Calculated properties

| compound | space group | system | functional | remark | net magnetic moment μ [μ_B/atom] |
|---|---|---|---|---|---|
| V5MnFe4 | P4/mmm | - | WC | - | 0.28 |
| tetragonal BaMnFeAs₂ | I-4m2 | (100)-oriented surface, film thickness 7.9 Å | WC | doubtful | 1.16 |